r²SCAN run on RbInS2 (R-3m) finished: hole mass (harmonic mean over directions) = 0.715 m_e, shear modulus (Hill average) = 24.21 GPa, Young's modulus (Hill average) = 62.26 GPa, elastic constant C11 = 80.85 GPa, elastic constant C12 = 38.33 GPa
MS2 run on ScAg3As2O8 (C2/m), +0.8% biaxial strain in the (100) plane (remark: doubtful) finished: hole mass (harmonic mean over directions) = 3.793 m_e
GGA-PBEsol run on InSc3O6 (Cm), on the lattice of InGa3O6 finished: hole mass (harmonic mean over directions) = 2.392 m_e
HSE run on LaGaB2O6 (R-3), on the lattice of YGaB2O6 (remark: doubtful) finished: hole mass (harmonic mean over directions) = 2.123 m_e
r2SCAN+rVV10 run on C10H7F2N3O (P-1, no. 2), at 1 gigapascals (remark: doubtful) finished: hole mass (harmonic mean over directions) = 1.953 m_e
GGA-PBEsol run on rocksalt sodium fluoride, biaxial ε∥ = +0.8%, (001) plane finished: hole mass (harmonic mean over directions) = 2.358 m_e, energy relative to the unstrained cell = 0.288 meV/atom, mean in-plane stress, positive in tension = 0.890 GPa
GGA-PBEsol run on BeMg3Se2Te2 (Pmm2) (remark: doubtful) finished: hole mass (harmonic mean over directions) = 0.425 m_e
r²SCAN run on HfLuNO2 (Imma, no. 74), at 2.5 gigapascals finished: hole mass (harmonic mean over directions) = 0.416 m_e
rev-vdW-DF2 run on Hf3Sn2S3Se7 (P3m1) finished: hole mass (harmonic mean over directions) = 0.535 m_e
r2SCAN+D4+SOC run on Al5AsGaSb5 (P1, no. 1) finished: hole mass (harmonic mean over directions) = 0.190 m_e
LDA run on Al3As7Ga4 (R3, no. 146), at 4 gigapascals (remark: doubtful: the result may owe much to the strain of another method's geometry) finished: hole mass (harmonic mean over directions) = 0.164 m_e
r2SCAN+rVV10 run on Li2NbO6Ta (Imm2, no. 44) finished: hole mass (harmonic mean over directions) = 1.640 m_e
WC run on MgHg2ZnTe4 (R3m) finished: hole mass (harmonic mean over directions) = 0.106 m_e
r²SCAN run on La2Zr2O7 (C2/m), +3% biaxial strain in the (001) plane, other dimensions held (remark: doubtful) finished: hole mass (harmonic mean over directions) = 1.977 m_e
MS-B86bl run on Al4GaN8Sc3 (Cm, no. 8), biaxial ε∥ = +2%, (010) plane finished: hole mass (harmonic mean over directions) = 1.153 m_e
WC run on cubic boron arsenide finished: hole mass (harmonic mean over directions) = 0.232 m_e
mBJ run on C9H8ClNO3 (P-1, no. 2), at 1.5 gigapascals (remark: doubtful) finished: hole mass (harmonic mean over directions) = 6.401 m_e
HLE17 run on HgS2Se2Zn3 (Pmm2, no. 25) finished: hole mass (harmonic mean over directions) = 0.438 m_e
r2SCAN+D4 run on Rn (Fm-3m) finished: hole mass (harmonic mean over directions) = 1.206 m_e
LDA run on Ba2H2S (I4/mmm, no. 139) finished: hole mass (harmonic mean over directions) = 1.632 m_e, median energy of the optical transitions = 5.438 eV
GGA-PBEsol run on GeO3Ti (I4/m, no. 87) finished: hole mass (harmonic mean over directions) = 1.051 m_e
MS-PBEl run on GePd2S6 (C2/m, no. 12) finished: hole mass (harmonic mean over directions) = 1.063 m_e
mTASK run on post-aragonite strontium carbonate (remark: doubtful) finished: hole mass (harmonic mean over directions) = 1.802 m_e
GGA-PBEsol run on AlCOY (P63mc, no. 186) finished: hole mass (harmonic mean over directions) = 0.635 m_e, median energy of the optical transitions = 5.159 eV
GGA-PBEsol run on Mg2AsBiO6 (R3), on the lattice of Mg2ScBiO6 finished: hole mass (harmonic mean over directions) = 2.624 m_e, shear modulus (Hill average) = 65.04 GPa, Young's modulus (Hill average) = 167.9 GPa, elastic constant C11 = 244.0 GPa, elastic constant C12 = 98.15 GPa
LDA run on AlLaO6ScY (R3, no. 146), uniaxial [11-20] strain of -1% (remark: doubtful) finished: hole mass (harmonic mean over directions) = 1.805 m_e
r²SCAN run on H4O2Pb2SSe (Pc, no. 7) finished: hole mass (harmonic mean over directions) = 0.729 m_e
GGA-PBEsol run on AgCa2Cl6Li (R3, no. 146), biaxial ε∥ = +1%, (0001) plane (remark: doubtful) finished: hole mass (harmonic mean over directions) = 3.382 m_e
r2SCAN+D3(BJ) run on C2HgN2Se2 (C2/m) finished: hole mass (harmonic mean over directions) = 0.981 m_e
mBJ run on B7N4P3 (I-4m2, no. 119) finished: hole mass (harmonic mean over directions) = 0.424 m_e
r²SCAN run on Ga3InN4 (R3m, no. 160), shear strain of +3% between the [0001] and [1-100] directions finished: hole mass (harmonic mean over directions) = 0.397 m_e, energy relative to the unstrained cell = 2.629 meV/atom, shear stress = 2.270 GPa
LDA run on h-BN (P63/mmc), -3% biaxial strain in the (0001) plane (remark: doubtful) finished: hole mass (harmonic mean over directions) = 0.867 m_e